[r2SCAN] BeCdSi2As4 (space group I-4) (remark: without LO-TO splitting): highest phonon wavenumber at q = 0 (without LO–TO splitting) = 472 1/cm
[HSE06] monoclinic Bi2TaNbO8 (space group P2, no. 3): calculated band gap = 3.50 eV
[PBEsol] orthorhombic CsKAuBi (space group Ama2, no. 40) (remark: doubtful): average ε_∞ = 8.730, n_∞ (orientational average) = 2.955
[LDA] rock-salt BaO (space group Fm-3m, no. 225): average ε_∞ = 4.283, n_∞ (orientational average) = 2.070, birefringence Δn (n_e − n_o) = 0.000; vs measured: electronic permittivity = 4 (298 K), refractive index = 1.98 (at 589.3 nm, 293 K)
[HSE06] trigonal MoGeAs (space group P3212, no. 153): E_form = 0.10 eV/atom
[r2SCAN] tetragonal BaMgZrSe4 (space group P4/nbm, no. 125): lowest optical-branch frequency at the BZ center (negative for an imaginary mode) = 35.08 1/cm, average ε_∞ = 4.672, n_∞ (orientational average) = 2.162, birefringence Δn (n_e − n_o) = -0.040
[r2SCAN] rhombohedral Zr2Pt3In2 (space group R-3m, no. 166): calculated band gap = 0.00 eV
[HSE06] monoclinic CuCdAlSe3 (space group Cm, no. 8): calculated band gap = 1.39 eV
[PBEsol+D3(BJ)] cubic perovskite CsHgF3 (space group Pm-3m, no. 221), -2.4% biaxial strain parallel to (111): CBM effective mass = 0.33 m_e
[SevenNet-l3i5 (machine-learned potential)] rhombohedral PdPtH6 (space group R-3, no. 148), +1.6% (10-10) biaxial strain, out-of-plane dimension fixed (remark: without LO-TO splitting): highest phonon wavenumber at q = 0 (without LO–TO splitting) = 1516 1/cm
[PET-OMAD-S (machine-learned potential)] orthorhombic Ta4WMoCu2 (space group Amm2, no. 38): lowest optical-branch frequency at the BZ center (negative for an imaginary mode) = 99.37 1/cm
[HSE06] tetragonal La6MnZnN2 (space group I4/mmm, no. 139) (remark: doubtful): Debye temperature from elastic constants = 240.8 K
[PET-OMAD-S+D3(BJ) (machine-learned potential)] Ga3TeSe2 (space group Cm), +0.5% biaxial strain in the (001) plane (remark: without LO-TO splitting): highest phonon wavenumber at q = 0 (without LO–TO splitting) = 298 1/cm
[r2SCAN] orthorhombic Ta2W3C5 (space group Amm2, no. 38): density of electronic states g(E) within roughly 0.2 eV on either side of the Fermi level = 0.500 states/eV per atom
[r2SCAN] Ag3In2Ge (space group P6/mmm): volume = 22.1 Å3/atom
[HSE06+BSE] Rb3MoO3F3 (space group R3): E_b (lowest direct exciton) = 3.360 eV, E_opt (first bright exciton) = 3.652 eV
[PBEsol] cubic Si (space group Ia-3, no. 206), applied [001]–[110] shear of +3.6%: energy relative to the unstrained structure = 4.664 meV per atom, shearing stress (τ) = 2.285 GPa
[OFR2] monoclinic CaP4 (space group P21/c, no. 14): CBM effective mass = 0.74 m_e
[LDA] trigonal Cd2MnI6 (space group P-31m, no. 162): largest local spin magnetic moment μ_spin = 4.689 Bohr magnetons
[LDA] GaAlNP (space group Pmc21), at 3 GPa: calculated band gap = 0.20 eV
[PET-OMAD-S (machine-learned potential)] Zr2RuAl3 (space group R-3m): G_VRH = 63.94 GPa, VRH-averaged elastic modulus E = 164.7 GPa, elastic constant C11 = 207.5 GPa, elastic constant C12 = 95.42 GPa, elastic constant C13 = 84.69 GPa, elastic constant C33 = 219.3 GPa
[PBEsol] orthorhombic Pr2Zn2Al4SiGe (space group Amm2, no. 38): volume = 18.5 Å3/atom
[PBEsol] tetragonal Be2CdZnTe4 (space group I-4, no. 82): direction-averaged hole mass m_h (harmonic mean) = 0.262 m_e, G_VRH = 27.16 GPa, VRH-averaged elastic modulus E = 69.45 GPa, elastic constant C11 = 78.96 GPa, elastic constant C12 = 40.58 GPa
[PET-MAD-S 1.6+D3(BJ) (machine-learned potential)] rhombohedral MgTe (space group R-3m, no. 166): lattice thermal conductivity (κ_xx + κ_yy + κ_zz)/3 at 300 K = 6.934 W/(m·K), lattice thermal conductivity κ_⊥ (normal to c) at 300 K = 9.572 W/(m·K), c-axis lattice thermal conductivity at 300 K = 1.659 W/(m·K), κ_l,avg (300 K, no isotope scattering) = 7.125 W/(m·K)
[LDA] tetragonal CaNiSiGe2 (space group I4mm, no. 107), constrained to the CaPtSiGe2 lattice: density of electronic states g(E) within roughly 0.2 eV on either side of the Fermi level = 0.393 states/eV per atom
[PET-OMat-S (machine-learned potential)] In4Al2As3Sb3 (space group P3m1): volume = 30.8 Å3/atom
[PBEsol] rhombohedral Cs4BeBi2 (space group R-3m, no. 166) (remark: doubtful): static dielectric constant ε_0 = 8.9
[r2SCAN] 2H-ScCuO2 (space group P63/mmc, no. 194), uniaxially strained by +2% along [0001], zero transverse strain: static dielectric constant ε_0 = 13.0
[HSE06] L12 Cu3Pt: volume = 12.8 Å3/atom
[PBEsol] orthorhombic YZrAg4 (space group Cmmm, no. 65): volume = 19.4 Å3/atom
[PBEsol] hexagonal BaNiO3 (space group P63mc, no. 186), -3% [11-20] uniaxial strain: energy relative to the unstrained structure = 5.598 meV per atom, stress along the uniaxial loading direction (positive for tension) = -4.683 GPa
[r2SCAN] trigonal Ga3AsSb2 (space group P3m1, no. 156), constrained to the Al3AsSb2 lattice: density of electronic states g(E) within roughly 0.2 eV on either side of the Fermi level = 0.022 states/eV per atom